DFT results

Calculations on an O atom (bonded to 2 Ga and 2 Zn; 3.25 Å from the defect) at interstitial H (charge -1; as a hydroxyl; nearest metals Ga at 2.3 Å, Ga at 2.4 Å, Ga at 2.7 Å, Zn at 2.7 Å and Zn at 2.7 Å) in amorphous-phase InGaZnO4 with HSE06 on r²SCAN geometries (remark: such values missed their lab check; a learned potential made the glass; the structure isn't a minimum in HSE06; it may ionize in a larger cell; metals trap two of the electrons, and in HSE06 such forms are almost never as stable as charge +1; includes a lasting rearrangement of the glass) yield a C_Q(¹⁷O) of -3.33 MHz.